First-principles data

Q: What does GGA-PBEsol give for α-sodium cobalt oxide?
A: The volume per atom is 9 Å3/atom.

Q: What does r²SCAN give for intermetallic BaAu2Ga2 in I4/mmm (uniaxially strained by +2.25% along [001], zero transverse strain) (remark: without LO-TO splitting)?
A: The maximum zone-center phonon frequency (no LO-TO splitting) is 159 cm^-1.

Q: What does EAM (force field) give for Ti4FeNi in P4/mmm?
A: The elastic stiffness coefficient c44 is 84.31 GPa, the Poisson's ratio (Hill) is 0.363, the v_L (polycrystal) is 5.543 km s⁻¹, the speed of sound (shear waves, polycrystal) is 2.569 km s⁻¹ and the elastic Debye temperature θ_D is 347.5 K.

Task: estimate the HSE result for 15R-zinc monosulfide.
Answer: theoretical E_gap 3.4 eV
When ZnS (sphalerite, F-43m) is measured, the band gap is 3.54 eV (298 K).

Task: estimate the PET-OMAD-S (machine-learned potential) result for AlBN2 in Pmc21.
Answer: bulk elastic modulus 261 GPa

Task: estimate the LDA result for Cs2PdO2 (cesium palladium oxide) in Cmc21 (remark: doubtful: it includes the strain energy of another functional's geometry).
Answer: ΔH_f -1.2 eV per atom

Task: estimate the r2SCAN+D3(BJ)-ATM result for CdCN2 in R-3m (+1% biaxial strain in the (0001) plane, other dimensions held) (remark: without LO-TO splitting).
Answer: maximum zone-center phonon frequency (no LO-TO splitting) 2033 cm^-1

Task: estimate the vdW-DF-cx result for SnHg2GeAsP3 in P1 (remark: doubtful: it includes the strain energy of another functional's geometry).
Answer: ΔH_f 0.1 eV per atom

Q: What does optPBE-vdW give for intermetallic Sr2CuZn in R3m?
A: The volume per atom is 33 Å3/atom.

Q: What does r²SCAN give for Ti2Ag in I4/mmm (-0.5% uniaxial strain along [001])?
A: The volume per atom is 17 Å3/atom.

Q: What does GGA-PBEsol give for Ti2Si3C5 in Imm2?
A: The volume per atom is 11 Å3/atom.

Q: What does GGA-PBEsol give for Sn4CdTe5 in I4/m?
A: The bulk elastic modulus is 48 GPa.

Q: What does GGA-PBEsol give for KNiF2Cl2 in P4/mmm?
A: The density of states N(E) averaged over approximately E_F ± 0.2 eV is 0.310 states/eV per atom, the G_Hill is 30.02 GPa, the Hill-averaged Young's modulus is 76.12 GPa, the elastic stiffness coefficient c11 is 126.0 GPa, the elastic stiffness coefficient c12 is 28.52 GPa and the elastic stiffness coefficient c13 is 27.02 GPa.

Task: estimate the r²SCAN result for intermetallic TiAg2Al3 in Pm.
Answer: mass density 5.863 g cm⁻³, average distance from each atom to its closest neighbor 2.692 angstrom, a-axis lattice constant 4.399 angstrom, unit-cell parameter b 3.136 angstrom, unit-cell edge length c 7.243 angstrom and conventional unit-cell parameter β 102.4 deg

Q: What does r²SCAN give for HgSr2O2Br2 in C2/m?
A: The m_e* is 0.49 mₑ.

Task: estimate the GGA-PBEsol result for CdAg2SiTe4 in I-42m (remark: doubtful: the gap is so narrow that the bands may be inverted).
Answer: m_e* 0.04 mₑ